{"compound": "Al4Sb3As", "space_group": "P-43m", "system": "interstitial Ti, an ordered alloy", "method": "DD-RSH-CAM", "distance from the Ti atom to its nearest neighbour, Al (charge +2) [Å]": 2.83}